First-principles data

Q: What does r2SCAN+rVV10 give for TiPtBi in No. 166?
A: The titanium 3d density of states at the Fermi energy per eV per titanium atom is 0.83, the platinum 5d density of states at the Fermi energy per eV per platinum atom is 0.15, the bismuth 6s density of states at the Fermi energy per eV per bismuth atom is 0.036 and the bismuth 6p density of states at the Fermi energy per eV per bismuth atom is 0.48.

Task: estimate the r2SCAN meta-GGA result for Ba3Mg4Sn4 in No. 71.
Answer: calculated bandgap energy 0.0 eV